Q: What does r²SCAN give for MnGaSi (Pnma) (remark: doubtful)?
A: The hole mass (harmonic mean over directions) is 1.185 m_e.

Task: estimate the HSE result for AuTlCl$_{4}$ (C2/m).
Answer: computed smallest direct gap 2.338 eV

Task: estimate the r²SCAN result for Zr$_{2}$MnCd (P4/mmm) (under 7.5 GPa).
Answer: density of states within about 0.2 eV of the Fermi level 0.802 states/eV per atom and mean Fermi velocity 3.154 10⁵ m/s

Q: What does r²SCAN give for RhPt$_{3}$ (Pm$\bar{3}$m) (remark: without LO-TO splitting)?
A: The top optical phonon is 203 cm⁻¹.